DFT results

compound	theory	remark	adsorption energy from the free atom (negative if bound) [eV]
Rh_1 on Ru(0001)	DFT-PBEsol	the same calculation in r2SCAN+rVV10 missed its lab check on metal adatoms	-5.714
single Ru adatom on the Cu_0.75Ni_0.25 top layer of Cu(111)	r2SCAN+rVV10	this method missed its lab check on metal adatoms; the added element's arrangement is assumed	-3.939